First-principles data

## CuGeTi in P6_3mc
PBEsol results
formation energy: -0.5 eV per atom